Computed values

Task: estimate the r²SCAN shifted to the HSE06 gap result for Ba1 Er1 N4 Re1 in No. 11.
Answer: long-wavelength limit of the optical refractive index n_∞ 2.36, ion-clamped dielectric constant 5.58, n(589 nm) 2.48, birefringence Δn at long wavelengths 0.133, optical anisotropy Δn (589 nm) 0.149 and V-number 16